beta-SiC, point defect Pd_{C}, [defect] = 1×10²⁰ cm⁻³, q = +2, ignoring scattering from mobile carriers; PBEsol (partly with r²SCAN force constants) + T-matrix and Boltzmann transport (remark: the same calculation in r2SCAN missed its lab check on dopants that give free carriers; the defect's scattering is probably a little low; may not be converged in the phonon mesh; from a small supercell, whose images affect the defect strongly); lattice thermal conductivity (T = 300 K, boundary mean free path Λb = 20 nm) 29.0 W/m-K; lattice thermal conductivity (T = 300 K, boundary mean free path Λb = 100 nm) 65.0 W/m-K; lattice thermal conductivity (T = 300 K, boundary mean free path Λb = 1000 nm) 113 W/m-K